Simulation summary

Calculations on the reaction [C4H9N]H* + HfCp(NMe2)3 → [C4H9N]Hf(C5H5)(NMe2)2* + HNMe2 (HfCp(NMe2)3 = (cyclopentadienyl)tris(dimethylamido)hafnium) at a full inhibitor layer of butylamine (bound by BuNH2 → C4H10N* + ½ H2; 2.5 per nm²) on clean ruthenium (0001) surface (in-plane cell area 1.57 nm²) with rev-vdW-DF2//r²SCAN+rVV10 (remark: not checked against measurements; the separated products may be too high) yield a reaction energy including product desorption, relative to the separated reactants of 0.40 eV.
With PBE0-D3(BJ)/SMD//B3LYP-D4, we obtain for the aqueous cleavage of the Si-H bond of Si(SiH3)3-H (a cluster model of silicon) by acid hydrolysis with H3O⁺ (explicit solvation by 3 extra waters, 1 molar etchant, direct channel, not via an adduct) (remark: this method missed its lab check; the change with temperature is unreliable; probably too high, as the hydronium must stay beside the bond) a log₁₀(k_TST/s⁻¹) per bond (80 °C, [etchant] = 1 M) of -7.8 and a log₁₀(k_TST/s⁻¹) per bond (160 °C, [etchant] = 1 M) of -5.5.
Calculations on polar orthorhombic (Pca21) HfO2 with Ti on 6.25% of the cation sites ((001) film at -1% biaxial strain, one quasi-random Hf30Ti2O64 cell, uniform polarization reversal with oxygen crossing the cation planes, through Pbcm) with HSE06 on r²SCAN+rVV10 geometries yield a calculated band gap (at the transition state) of 4.77 eV.
With harmonic transition-state theory on rev-vdW-DF2, we obtain for CH3NHCH* → CH3NHC* + H* on W(110) (remark: this method missed its lab check on barriers) a lg(k_fwd/s⁻¹) at 200 °C of 11.2, a lg(k_fwd/s⁻¹) at 300 °C of 11.5, a lg(k_fwd/s⁻¹) at 400 °C of 11.8 and a log10 of the backward rate constant in site⁻¹ s⁻¹ at 300 °C and unit coverages of 5.4.
Calculations on polar Pca2₁ ZrO2 with cation-site fractions of 12.5% Gd and 12.5% Ta (stress-free, one Zr24Gd4Ta4O64 SQS, homogeneous ferroelectric reversal along the tetragonal-mediated path) with DFT-r2SCAN (remark: not checked against measurements) yield a polarization reversal barrier of 22.7 meV per formula unit, a ΔE(reversed − initial), same dopant site occupancy of -3.0 meV per formula unit and a Ps along c (ΔP/2) of 48.9 μC/cm2.
Calculations on Pt migration by the vacancy mechanism in MoSi2 [I4/mmm] (on Mo's site, paired with a vacancy of Mo) with RPBE on r²SCAN geometries (remark: not checked against measurements; an upper bound; activation energies built on it missed their lab check) yield a migration barrier within the (001) plane of 5.77 eV, an upper bound on the 3D migration barrier of 6.58 eV and a peak energy of the highest impurity–vacancy exchange step, measured from the most strongly bound impurity–vacancy pair of 4.39 eV.
Calculations on the gas-phase dissociative ionization e⁻ + GaMe(NiPr2) → Ga(NiPr2) + CH3⁺ + 2 e⁻ with r²SCAN-D4//ωB97X-D3(BJ) (remark: not checked against measurements) yield a thermochemical onset at 0 K of 11.16 eV.
With DD-r²SCAN, we obtain for Zn on Ga's site in InGaZnO4 [P2/m] (with its cations ordered, net spin 1 μB at charge 0 and 0 μB at charge -1) an acceptor ionization energy (0/-) of 1.27 eV and a trap depth Ec − Et (0/-) of 2.81 eV.
With rev-vdW-DF2//r²SCAN+rVV10, we obtain for the reaction Ru(acac)2(CO)2 → Ru(acac)2(CO)* + CO (Ru(acac)2(CO)2 = bis(acetylacetonato)dicarbonylruthenium) at a full inhibitor layer of acetic acid (bound by AcOH + OH* → C2H3O2* + H2O; 3.4 per nm²) on a-SiO2 slab with 4.1 surface OH per nm² (in-plane cell area 1.45 nm²) (remark: not checked against measurements; an unconfirmed saddle; crowded by its periodic images; one patch of a glass that a learned potential made; the slab has a lower form) an activation barrier relative to the adsorbed state of 2.30 eV.
Calculations on the gas-phase dissociative ionization e⁻ + La(SH) → La + SH⁺ + 2 e⁻ with PBE0-D3(BJ)//ωB97X-D3(BJ) (remark: not checked against measurements; an atom's spin-orbit lowering may be too small) yield a thermochemical onset at 0 K of 14.17 eV.
Calculations on Hf substituting for Nb at a (11-20)-oriented 180° domain wall in R3c LiNbO3 (Y wall, defect charge -1, fractional position (0, 0, 0) in the non-polar parent's rhombohedral cell, areal density one defect per 82 Å²) with LDA on r²SCAN+rVV10 geometries (remark: not checked against measurements; uncorrected for its images' field, which can attract the wall) yield an energy barrier for the DW to step through the point defect, easy direction of motion of 0.137 eV, an energy barrier for the domain wall to step through the defect in the harder direction of 0.138 eV, a largest overall uphill energy for the domain wall to get past the defect, easier of the two directions of 0.201 eV and a highest overall energy barrier for domain-wall motion past the defect in the harder direction of 0.204 eV.
Calculations on an isolated pair of neutral Ru and La atoms (lowest electronic state found, relative to the separate atoms) with scalar-relativistic LDA (remark: not checked against measurements) yield an interaction energy at a separation of 0.8 Å of 648.0 eV, an interaction energy at a separation of 0.9 Å of 402.7 eV, an interaction energy at a separation of 1 Å of 245.8 eV, an interaction energy at a separation of 1.1 Å of 147.5 eV, an interaction energy at a separation of 1.2 Å of 86.64 eV and an interaction energy at a separation of 1.3 Å of 49.13 eV.
Calculations on La4B4Cl5 [C2/m] (r2SCAN structure, axes b < c < a) with LAK + Boltzmann transport with a constant mean free path (remark: the same calculation in r2SCAN missed its lab check; may not be converged; so anisotropic that a polycrystal's value can lie far from the mean; numerically unsure, as it hardly conducts in one direction) yield a nH(295 K) from the magnitude of the mean Hall coefficient of 0.0358 ×10²² cm⁻³.
Calculations on a Pt vacancy in PtSi [Pnma] with PBEsol + defect scattering theory (remark: not checked against measurements; the crystal distorts easily, so it may depend on the cell) yield a Tr(Δρ0)/(3c) (c → 0) of 36.7 μΩ cm per at.%, an a-axis residual resistivity per atomic percent in the dilute limit of 36.7 μΩ cm per at.%, a specific residual resistivity along the b axis (dilute limit) of 26.4 μΩ cm per at.% and an out-of-plane (c-axis) residual resistivity per at.%, dilute limit of 46.9 μΩ cm per at.%.
With DFT-PBEsol, we obtain for Hf0.5Zr0.5O2:Ti (Pca2₁, Ti on 6.25% of cation sites) (stress-free, one Hf15Zr15Ti2O64 SQS, homogeneous ferroelectric reversal along the tetragonal-mediated path) (remark: not checked against measurements) a polarization reversal barrier of 54.8 meV per formula unit, a ΔE(reversed − initial), same dopant site occupancy of 2.1 meV per formula unit and a Ps along c (ΔP/2) of 54.4 μC/cm2.
Calculations on the Re interstitial in Si (charge 0, spin 1/2, about D2 symmetry, nucleus: Re with 10 Si at 2.45 to 2.73 Å, part of the defect and with the most spin) with r²SCAN on HSE06 geometries (remark: transition-metal guests' couplings missed their lab check; sensitive to the k-mesh; the orbital term is left out, and may be large) yield an isotropic ¹⁸⁷Re hyperfine coupling a of 26.7 MHz and an axial ¹⁸⁷Re hyperfine coupling b (A∥ = a + 2b) of -43.0 MHz.
Calculations on α-PbO2-type TiO2 with 2 Sc for Ti and 1 W for Ti in 8 formula units (lowest arrangement found, stress-free) with r²SCAN+rVV10 (remark: this method missed its lab check; these methods wrongly put other TiO2 phases below rutile; the α-PbO2-type cell's phonons weren't tested) yield an E − E_rutile of -65.1 meV per formula unit.
Calculations on glide by [10-1] on the (101) slip plane of GeO2 [P42/mnm] (glide plane in the 0.74 Å interlayer gap) with PBEsol on r²SCAN geometries (remark: not checked against measurements) yield an unstable SFE with both in-plane and out-of-plane relaxation of 2806 mJ/m².
With RPBE//r²SCAN+rVV10, we obtain for the reaction Si (adatom) + Ga (top layer) → Si (top layer) + Ga (adatom) (an adatom's exchange into the top layer) on clean GaAs(110) surface (in-plane supercell area 1.35 nm²) (remark: not checked against measurements) an activation energy barrier (Ea) of 0.51 eV and a reverse barrier height Eb,rev of 1.51 eV.
Calculations on Cu–(cyclic CH2CH2CHCHCH2CHCHCH) fragment on the Cu(111) surface with rev-vdW-DF2 (remark: this method missed its lab check) yield a formation energy relative to Cu(s), CH4(g) and H2(g) of 8.50 eV.
Calculations on Σ3 (112)[1-10] symmetric tilt grain boundary of CsCl-structured NiAl with substitutional Ti on Al sites (1.24 at/nm² of solute) with DFT-PBEsol (remark: not checked against measurements) yield an E_seg (best site, relative to the matching site in bulk NiAl, negative if bound) of -0.05 eV.
Calculations on the Σ43 (761)[-111] symmetric tilt grain boundary in fcc Ir with PBEsol+SOC + Landauer transport (remark: the same calculation in r2SCAN missed its lab check) yield a specific resistance of 0.458 fΩ m², an average electron reflection coefficient of 46.8 % and a G/A (Landauer) of 1.022 ×10¹⁵ S/m².
With r²SCAN on PBEsol geometries, we obtain for B atoms randomly occupying interstitial sites in Rh [Fm-3m] (defect-to-lattice-site ratio 5.8:100) an approximate Rh share of the projected DOS at the Fermi level of 100 % and an approximate B share of the projected DOS at the Fermi level of 0.0 %.
With DFT-HSE06, we obtain for C incorporated on the N sublattice in β-Si3N4 [P63/m] (charge 0, spin 1/2, on the N site with 3 Si at a mean 1.73 Å, about C3h symmetry, nucleus: Si with 4 N at 1.73 Å, 4.32 Å from the atom with the most spin, mean of 6 alike) (remark: the isotropic part lacks core polarization) a smallest-magnitude principal value of the ²⁹Si hyperfine tensor of -0.58 MHz, an intermediate-magnitude principal value of the ²⁹Si hyperfine tensor of -0.69 MHz and a ²⁹Si HF tensor principal value Aii (largest in magnitude) of -1.53 MHz.